{"formula": "Pd₂InF₈", "sg": "C2/m, #12", "xc": "vdW-DF-cx", "density of states N(E) averaged over approximately E_F ± 0.4 eV [states/eV per atom]": 0.235}